Simulation summary

compound; case; method; remark; result
amorphous InGaZnO4 with 6.9×10¹⁴ OH/cm²; Mo(CO)6 adsorbed, 1.16 nm² supercell; HSE06-D3(BJ)//r2SCAN+rVV10; "not checked against measurements; one patch of a glass that a learned potential made; the slab has a lower form"; adsorption energy for molecular (undissociated) adsorption, negative if favourable -0.84 eV
amorphous SiO2 with 4.1×10¹⁴ OH/cm²; "reaction O-[C3H9Si]* + AlMe2(OiPr) → O-AlMe(OiPr)* + [C3H9Si]Me (AlMe2(OiPr) = isopropoxodimethylaluminium) at a full inhibitor layer of (dimethylamino)trimethylsilane (bound by SiMe3(NMe2) + H* → SiC3H9* + C2H7N; 2.8 per nm²), less one molecule per cell,, 1.45 nm² slab cell, gas phase at 10 Pa"; transition-state theory on ωB97M-V//r2SCAN+rVV10; "not checked against measurements; one patch of a glass that a learned potential made; the slab has a lower form; with estimated vibrations"; "log10 of net reaction events per site per second at 150 °C, disregarding competing reactions -8.7; log10 of net reaction events per site per second at 250 °C, disregarding competing reactions -7.6; log10 of net reaction events per site per second at 350 °C, disregarding competing reactions -6.8"